{"compound": "Mg2HgGa", "space_group": "Fm-3m", "method": "r2SCAN meta-GGA", "planar-surface α_s [%]": 11, "plasmonic figure of merit −ε′/ε″ at 800 nm": 7.10, "power reflection coefficient at 800 nm [%]": 96, "T_vis (daylight, 10 nm thick film) [%]": 42, "polarization-dependent reflectance difference (800 nm) [points]": 0}
{"compound": "Pb2ScSbO6", "space_group": "R3", "system": "temperature: 300, carriers: holes, doping: 19", "method": "r2SCAN meta-GGA", "Fröhlich scattering fraction for holes in the impurity-free crystal at room temperature [%]": 89, "hole POP scattering rate at room temperature (undoped crystal) [per ps]": 145.3, "hole deformation potential [eV]": 1.6, "ion-clamped dielectric constant passed to AMSET": 5.4, "relative permittivity ε_r (static, AMSET input)": 108.0, "effective energy of the polar optical phonons [meV]": 45}